Computed values

DFT-LDA run on CaMgGa2Al (I-4m2, No. 119) finished: D(E) averaged from about 0.2 eV below to about 0.2 eV above E_F = 0.254 states/eV per atom
BEEF-vdW run on TiCoGe (P-62m, No. 189) finished: spin polarization ratio near the Fermi energy = 16.25 %, largest atomic spin magnetic moment = 0.380 μB
DFT-LDA run on Mg3HfZr2Ir3In3 (Imm2, No. 44) finished: calculated band gap E_g = 0.7 eV
DFT-LDA run on Pd3Mg2In (P-3m1, No. 164) finished: volume per atom = 15 Å³ per atom
r²SCAN run on ZrCoNiZn (F-43m, No. 216) finished: frequency of the lowest Γ-point optical mode (negative values denote imaginary frequencies) = 164.4 cm⁻¹
optPBE-vdW run on InAl3GaPAs4 (Cm) (remark: doubtful: it includes the strain energy of another functional's geometry) finished: ΔE_mix vs. Cm InAl4PAs4 and Cm InGa4PAs4 = -1.157 meV/atom
AM05 run on TaNbZnNi (P4mm) finished: volume per atom = 15 Å³ per atom
r²SCAN run on Cs4AuCuAs2 (C2/m, No. 12), pressurized to 2 GPa (remark: doubtful) finished: static ε_r = 11
r²SCAN+SOC run on CrHfAs2 (P-3m1, No. 164) finished: D(E) averaged from about 0.4 eV below to about 0.4 eV above E_F = 0.419 states/eV per atom, largest atomic spin magnetic moment = 3.253 μB, largest orbital moment magnitude on any atom = 0.018 μB
GGA-PBEsol run on PbO2 (C2/m, No. 12), +2% strain applied along the [010] axis finished: calculated band gap E_g = 0.0 eV; vs experimental value: unstrained PbO2 (β, P42/mnm): optical gap = 1.7 eV
HSE run on Sc2ZnAl (Cmmm, No. 65) finished: calculated band gap E_g = 0.0 eV
RPA@r²SCAN run on LaYO2H2 (P-4m2, No. 115), periodic 1/1 multilayer finished: formation energy = -2.4 eV/atom
r²SCAN run on BaAl2Se2Te2 (Cccm, No. 66), +1% strain applied along the [100] axis finished: frequency of the lowest Γ-point optical mode (negative values denote imaginary frequencies) = 29.26 cm⁻¹, direction-averaged optical dielectric constant = 5.292, static refractive index n(0) averaged over directions = 2.300
r²SCAN+SOC run on Mg4Pt2InAl (P-6m2, No. 187) finished: volume per atom = 19 Å³ per atom
DD-RSH-CAM run on PbSe2 (Pa-3), +2.4% biaxial strain in the (111) plane finished: calculated band gap E_g = 0.9 eV
PET-OMAD-S+D3(BJ) (machine-learned potential) run on AlBAs2 (P-4m2) finished: volume per atom = 18 Å³ per atom